RuPdGa2 in P4/mmm, (110) surface, 6.5 Å film by r²SCAN => γ_surf 1.43 J/m2
TiAgCuAl in P4mm, (110) surface, 4.0 Å film by TM (remark: doubtful: it includes the strain energy of another functional's geometry) => γ_surf 1.88 J/m2
Al2SiS in I-42d, (110) surface, 7.8 Å film by WC (remark: doubtful: it includes the strain energy of another functional's geometry) => γ_surf 0.80 J/m2
YScPd2 in Fm-3m, (110) surface, 4.8 Å film by PBEsol => γ_surf 1.09 J/m2
Ba3MgGe2 in Ibam, (010) surface, 23.0 Å film by LDA (remark: doubtful: it includes the strain energy of another functional's geometry) => γ_surf 0.47 J/m2
RuAgO4 in P-1, (010) surface, 9.6 Å film by r²SCAN+D3(BJ)-ATM (remark: doubtful: it includes the strain energy of another functional's geometry) => γ_surf 0.50 J/m2
CsBF4 (caesium tetrafluoroborate) in Pnma, (010) surface, 8.7 Å film by HISS (remark: doubtful: it includes the strain energy of another functional's geometry) => γ_surf 0.15 J/m2
NbFeNi2 in I4/mmm, (100) surface, 9.0 Å film by HSE06 (remark: doubtful: it includes the strain energy of another functional's geometry) => γ_surf 2.33 J/m2